Ti6C5S (space group C2/m) | GGA-PBEsol | average DOS within approximately ±0.4 eV of the Fermi level 0.301 states/eV per atom
V10CuAu (space group C2/m), +3% shear strain between [010] and [100] | r2SCAN+SOC | average DOS within approximately ±0.4 eV of the Fermi level 1.016 states/eV per atom
TaWMo2S8 (space group Cm), -1.2% biaxial strain in the (100) plane | r2SCAN+D3(BJ) | average DOS within approximately ±0.4 eV of the Fermi level 0.255 states/eV per atom | E(ε) − E(0) 5.023 meV atom⁻¹ | average in-plane stress (σ_xx + σ_yy)/2 (tensile > 0) -3.576 GPa
monoclinic Nb2V9 (space group C2/m, No. 12), at a pressure of 12 GPa | vdW-DF3-opt2 | average DOS within approximately ±0.4 eV of the Fermi level 1.511 states/eV per atom
cubic InNi7O12 (space group Im-3, No. 204) | GGA-PBEsol | average DOS within approximately ±0.4 eV of the Fermi level 0.713 states/eV per atom | spin polarization P close to the Fermi level 1.87 % | largest atomic spin magnetic moment 0.049 μ_B
Ag12CuAu (space group Cmmm), +0.5% uniaxial strain along [100] | GGA-PBEsol | average DOS within approximately ±0.4 eV of the Fermi level 0.264 states/eV per atom
orthorhombic Al4CoIrNi2 (space group Fmmm, No. 69) | r²SCAN | average DOS within approximately ±0.4 eV of the Fermi level 0.471 states/eV per atom | energy relative to the ordered Pmm2 structure 3.629 meV atom⁻¹
tetragonal GdSn3 (space group P4/mmm, No. 123) | PBEsol+U+SOC | average DOS within approximately ±0.4 eV of the Fermi level 0.477 states/eV per atom | largest atomic spin magnetic moment 6.905 μ_B | magnitude of the largest atomic orbital magnetic moment 0.005 μ_B
tetragonal HfMnZn (space group I4mm, No. 107) | r²SCAN (remark: doubtful: it relaxed to a cell whose proportions differ from the given one's by over 8%) | average DOS within approximately ±0.4 eV of the Fermi level 0.482 states/eV per atom | G_H 66.21 GPa | E_Hill 164.7 GPa | max. Γ phonon freq. (computed cell) 215.1 cm^-1 | largest atomic spin magnetic moment 3.703 μ_B | VRH Poisson's ratio 0.244
hexagonal NbTe2 (niobium ditelluride) (space group P-6m2, No. 187), ε_[1-100] = -2%, uniaxial | HSE06+D3(BJ) | average DOS within approximately ±0.4 eV of the Fermi level 0.586 states/eV per atom | E(ε) − E(0) 3.715 meV atom⁻¹ | uniaxial normal stress (compression negative) -2.498 GPa
Nb4W2Si3Ge (space group Immm) | HISS | average DOS within approximately ±0.4 eV of the Fermi level 0.427 states/eV per atom
orthorhombic IrSiZr (space group Pnma, No. 62) | rSCAN | average DOS within approximately ±0.4 eV of the Fermi level 0.504 states/eV per atom
Ti3Co13 (space group P-6m2) | GGA-PBEsol | average DOS within approximately ±0.4 eV of the Fermi level 1.147 states/eV per atom | spin polarization P close to the Fermi level -38.70 % | largest atomic spin magnetic moment 1.574 μ_B
RuBi2O6 (space group C2/m), +1.6% biaxial strain in the (100) plane | mTASK | average DOS within approximately ±0.4 eV of the Fermi level 0.250 states/eV per atom
orthorhombic Al2CuIr2MnZr2 (space group Fmm2, No. 42) | GGA-PBEsol | average DOS within approximately ±0.4 eV of the Fermi level 0.547 states/eV per atom
hexagonal CeCu2LaSn2 (space group P-6m2, No. 187) | r²SCAN | average DOS within approximately ±0.4 eV of the Fermi level 0.549 states/eV per atom | spin polarization P close to the Fermi level 39.53 % | largest atomic spin magnetic moment 1.022 μ_B
monoclinic Al3Cd2MgSc6 (space group C2/m, No. 12) | r2SCAN+SOC | average DOS within approximately ±0.4 eV of the Fermi level 0.647 states/eV per atom
rhombohedral O12TaY6 (space group R-3, No. 148) | r²SCAN | average DOS within approximately ±0.4 eV of the Fermi level 0.534 states/eV per atom
trigonal SSeZr2 (space group P-3m1, No. 164) | GGA-PBEsol | average DOS within approximately ±0.4 eV of the Fermi level 0.392 states/eV per atom
orthorhombic NbTa (space group Pmm2, No. 25) | r2SCAN+SOC | average DOS within approximately ±0.4 eV of the Fermi level 1.349 states/eV per atom | energy relative to the ordered Fd-3m structure -3.259 meV atom⁻¹
tetragonal Cu3NiTi12 (space group I4/mmm, No. 139), ε_[110] = +2%, uniaxial | HSE06 | average DOS within approximately ±0.4 eV of the Fermi level 0.715 states/eV per atom | E(ε) − E(0) 2.538 meV atom⁻¹ | uniaxial normal stress (compression negative) 2.615 GPa
cubic Co8Cu4HfNb3 (space group Pm-3m, No. 221) | AM05 | average DOS within approximately ±0.4 eV of the Fermi level 0.807 states/eV per atom
HfRhPb (space group Pnma) | HISS | average DOS within approximately ±0.4 eV of the Fermi level 0.427 states/eV per atom
tetragonal In (indium) (space group I4/mmm, No. 139) | optB88-vdW | average DOS within approximately ±0.4 eV of the Fermi level 0.426 states/eV per atom